1. CuIn$_{2}$Se$_{3}$Cl (Cm), (010)-oriented surface, 10.2 Å film: TM (remark: doubtful: it includes the strain energy of another functional's geometry) surface energy 0.4 J/m2
2. ScNiCu (I4mm), (110) surface, 6.8 Å film: DFT-HSE06 (remark: doubtful: it includes the strain energy of another functional's geometry) surface energy 1.3 J/m2
3. Zr$_{2}$TaMoC$_{4}$ (R3m), (11-20)-oriented surface, 6.4 Å film: optB88-vdW (remark: doubtful: it includes the strain energy of another functional's geometry) surface energy 3.2 J/m2
4. sodium peroxide (NaO) (Cmce), (110)-oriented surface, 8.6 Å film: DFT-PBEsol surface energy 0.6 J/m2
5. Cd$_{4}$ZnS$_{4}$Te (I-4m2), (100)-oriented surface, 4.1 Å film: DFT (LDA) (remark: doubtful: it includes the strain energy of another functional's geometry) surface energy 0.4 J/m2
6. ScAu2Si (Cmcm), (001) surface, 10.4 Å film: DFT-HSE06 (remark: doubtful: it includes the strain energy of another functional's geometry) surface energy 1.6 J/m2
7. L10 FeNi (P4/mmm), (110) surface, 8.7 Å film: DFT-r2SCAN (remark: doubtful: it includes the strain energy of another functional's geometry) surface energy 2.5 J/m2
8. Pt3Ag (R-3m), (11-20) surface, 5.5 Å film: HISS (remark: doubtful: it includes the strain energy of another functional's geometry) surface energy 1.9 J/m2
9. CrIr (P4/mmm), (101)-oriented surface, 6.4 Å film: SevenNet-0 (machine-learned potential) surface energy 1.8 J/m2
10. Ga$_{3}$AlP$_{3}$Sb (R3m), (11-20)-oriented surface, 9.9 Å film: PBEsol+D3(BJ) (remark: doubtful: it includes the strain energy of another functional's geometry) surface energy 1.0 J/m2
11. Cd$_{2}$HgSSe$_{2}$ (I-4m2), (100)-oriented surface, 4.3 Å film: DFT (LDA) (remark: doubtful: it includes the strain energy of another functional's geometry) surface energy 0.3 J/m2
12. CdZn$_{2}$O$_{3}$ (Cc), (010)-oriented surface, 10.1 Å film: DFT-HSE06 surface energy 0.9 J/m2